transition-state theory on RPBE//r²SCAN+rVV10 predicts that the reaction Si2H6(g) → SiH3* + SiH3* (dissociative adsorption) at the two atoms of one dimer (bare Ge and bare Ge) on otherwise H-covered Si0.75Ge0.25(001)-2×1, strained to the lattice of Si (−1.0%) (2.36 nm² cell) (remark: r2SCAN+rVV10 missed its lab check on barriers; one random arrangement of the alloy) has a log10 of the reaction rate per free site in s⁻¹ from the gas at 1 Torr and 400 °C of -5.6, a log10 of the reaction rate per free site in s⁻¹ from the gas at 1 Torr and 600 °C of -3.9, a log10 of the reaction rate per free site in s⁻¹ from the gas at 1 Torr and 800 °C of -2.8 and a log10 of the reaction rate per free site in s⁻¹ from the gas at 1 Torr and 1000 °C of -2.0.
transition-state theory on RPBE//r²SCAN+rVV10 gives the reaction SiCl4(g) → SiCl3* + Cl* (dissociative adsorption) at two top atoms that surface each other across a trough (bare Si and bare Si) on otherwise H-covered Si(110) (1.25 nm² cell) (remark: r2SCAN+rVV10 missed its lab check on barriers) a log10 of the reaction rate per free site in s⁻¹ from the gas at 1 Torr and 400 °C of -5.7, a log10 of the reaction rate per free site in s⁻¹ from the gas at 1 Torr and 600 °C of -3.9, a log10 of the reaction rate per free site in s⁻¹ from the gas at 1 Torr and 800 °C of -2.7 and a log10 of the reaction rate per free site in s⁻¹ from the gas at 1 Torr and 1000 °C of -1.9.
transition-state theory on r²SCAN+rVV10 gives the reaction O-Hf(C5H5)2Cl* + H2O → O-Hf(C5H5)2(OH)* + HCl (co-reactant's ligand exchange; following O-H* + HfCp2Cl2 → O-Hf(C5H5)2Cl* + HCl; the grafted Hf is bonded to one O of the surface) on hydroxylated α-cristobalite SiO$_{2}$(101) with 4.9 single silanols per nm² (surface supercell of 1.63 nm²) (remark: this method missed its lab check on barriers; a higher saddle may lie on the way; the products lie above the transition state) a log10 of the reaction rate per free site in s⁻¹ from the gas at 1 Torr and 100 °C of -2.3, a log10 of the reaction rate per free site in s⁻¹ from the gas at 1 Torr and 200 °C of -1.5, a log10 of the reaction rate per free site in s⁻¹ from the gas at 1 Torr and 300 °C of -0.9, a log10 of the reaction rate per free site in s⁻¹ from the gas at 1 Torr and 400 °C of -0.5, a log k (base 10, s⁻¹) referenced to the adsorbed state, T = 100 °C of 0.2 and a log k (base 10, s⁻¹) referenced to the adsorbed state, T = 200 °C of 2.8.
transition-state theory on HSE06-D3(BJ)//r²SCAN+rVV10 predicts that the etch step (*Ge)2(*GeH)SiH + Cl2(g) → (*Ge)2SiHCl + *GeHCl (Cl2 breaking the Si-Ge dimer bond) on Si$_{0.5}$Ge$_{0.5}$(100)-(2×1) with its dimer atoms each bearing one H (Si site, starting bonds (Å): H 1.49, Ge 2.38, Ge 2.39, Ge 2.44, cell 1.22 nm²) (remark: r2SCAN+rVV10 missed its lab check on barriers; a lower path may exist; one random arrangement of the alloy) has a log10 of the reaction rate per free site (s⁻¹) from the gas at 1 Torr and 25 °C of -1.9, a log10 of the reaction rate per free site (s⁻¹) from the gas at 1 Torr and 250 °C of 0.2, a log10 of the reaction rate per free site (s⁻¹) from the gas at 1 Torr and 600 °C of 1.5, a common logarithm of the elementary-step rate constant in s⁻¹ at 25 °C, referenced to the adsorbed state of 4.3, a common logarithm of the elementary-step rate constant in s⁻¹ at 250 °C, referenced to the adsorbed state of 7.8 and a common logarithm of the elementary-step rate constant in s⁻¹ at 600 °C, referenced to the adsorbed state of 9.7.
transition-state theory on r²SCAN+rVV10 gives the reaction SiCl4(g) → SiCl3* + Cl* (dissociative adsorption; SiCl3 goes to the C atom and Cl to the Si atom) at an atom of a step's edge and a top atom bonded to it (bare Si and bare C) on otherwise H-covered 4H-SiC(000-1) with bilayer steps (2.62 nm² cell) (remark: this method missed its lab check on barriers) a log10 of the reaction rate per free site in s⁻¹ from the gas at 1 Torr and 1100 °C of 2.3, a log10 of the reaction rate per free site in s⁻¹ from the gas at 1 Torr and 1350 °C of 2.3, a log10 of the reaction rate per free site in s⁻¹ from the gas at 1 Torr and 1600 °C of 2.3 and a log k (base 10, s⁻¹) referenced to the adsorbed state, T = 1100 °C of 11.3.
transition-state theory on HSE06-D3(BJ)//r²SCAN+rVV10 with a ωB97M-V cluster correction gives the etch step (*Ge)3GeH + HBr(g) → (*Ge)2GeHBr + *GeH (HBr breaking the Ge-Ge back bond) on Ge(111):H (1 H per top Ge) (in-plane cell area of 1.25 nm²) (remark: r2SCAN+rVV10 missed its lab check on barriers) a log10 of the reaction rate per free site in s⁻¹ from the gas phase at 1 Torr and 25 °C of -24.3, a log10 of the reaction rate per free site in s⁻¹ from the gas phase at 1 Torr and 250 °C of -12.5, a log10 of the reaction rate per free site in s⁻¹ from the gas phase at 1 Torr and 600 °C of -6.1 and a decadic logarithm of the barrier-crossing rate constant in s⁻¹ from the adsorbed state at 25 °C of -17.1.
transition-state theory on ωB97M-V//r²SCAN+rVV10 with a CCSD(T) cluster correction predicts that the reaction N-SiH(NMe2)2* + H → N-SiH(NMe2)(NMeCH2)* + H2 (hydrogen abstraction by a radical; following N-H* + SiH(NMe2)3 → N-SiH(NMe2)2* + HNMe2; the grafted Si is bonded to one NH of the surface) on (0001) surface of β-Si$_{3}$N$_{4}$ covered by 6.0 NH$_{2}$ and 6.0 NH per nm² (surface supercell of 1.50 nm²) (remark: not checked against measurements) has a log10 of the reaction rate per free site in s⁻¹ from the gas at 1 Torr and 100 °C of 2.9, a log10 of the reaction rate per free site in s⁻¹ from the gas at 1 Torr and 200 °C of 3.4, a log10 of the reaction rate per free site in s⁻¹ from the gas at 1 Torr and 300 °C of 3.8 and a log10 of the reaction rate per free site in s⁻¹ from the gas at 1 Torr and 400 °C of 4.0.
transition-state theory on HSE06-D3(BJ)//r²SCAN+rVV10 gives the ligand transfer F* + GeCl4 → Cl* + GeFCl3, which hands Cl to a top Zr atom (originally bonded to 6 F) on β-ZrF$_{4}$(100) surface (cell area 1.54 nm²) (remark: r2SCAN+rVV10 missed its lab check on barriers; the products lie above the transition state) a log10 of the reaction rate per free site (s⁻¹) from the gas at 1 Torr and 150 °C of -2.7, a log10 of the reaction rate per free site (s⁻¹) from the gas at 1 Torr and 250 °C of -2.2, a log10 of the reaction rate per free site (s⁻¹) from the gas at 1 Torr and 350 °C of -1.8, a common logarithm of the elementary-step rate constant in s⁻¹ at 150 °C, referenced to the adsorbed state of 2.9, a common logarithm of the elementary-step rate constant in s⁻¹ at 250 °C, referenced to the adsorbed state of 4.5 and a common logarithm of the elementary-step rate constant in s⁻¹ at 350 °C, referenced to the adsorbed state of 5.7.